aluminum nitride, Si_Al–N_i complex, charge +1, spin 1/2, about Cs symmetry, nucleus: Al with 4 N at 1.86 to 1.88 Å, 2.9 Å from the atom with the most spin | PBEsol on HSE06 geometries (remark: the isotropic part lacks core polarization) | isotropic ²⁷Al hyperfine coupling a -11.3 MHz | axial ²⁷Al hyperfine coupling b (A∥ = a + 2b) 0.49 MHz